Simulation summary

[r²SCAN+rVV10] amorphous SiO2 with 4.1 OH per nm², etch step (*O)3SiF + MeOH(g) → (*O)2SiF(OCH3) + *OH (MeOH breaking the Si-O back bond), at the Si that starts bonded to F at 1.58, O at 1.60, O at 1.61 and O at 1.63 Å, whose 1.63 Å bond breaks, 1.45 nm² cell (remark: one patch of a glass that a learned potential made; one site of one small amorphous model; the reference surface relaxed to a lower form; the surface is metastable, as it has a lower form): theoretical initial thin-slab band gap including surface states = 6.21 eV, theoretical Eg of the thin slab at the TS, surface states included = 6.17 eV, theoretical HOMO–LUMO gap of the thin slab with the reaction products adsorbed, including surface states = 6.39 eV
[PBEsol ΔSCF on r²SCAN+rVV10 geometries] OH-terminated MgO(111) with a bridging OH density of 13.1 nm⁻², surface O atom (bonded to H and 3 Mg, and to Mg of the adsorbate; 0.1 Å above the adsorbate-free surface's top heavy atom; one of 2 alike) beside the adsorbed product of the step O-H* + MgCp2 → O-Mg(C5H5)* + CpH, θ = 1.09 nm⁻² (remark: its lab check passed, but had no case like this; the product may have lower forms): EB(O 1s) (adsorbate-free surface E_vac = 0, calibrated to one experimental line) = 534.60 eV, O 1s CLS relative to the substrate component = 2.23 eV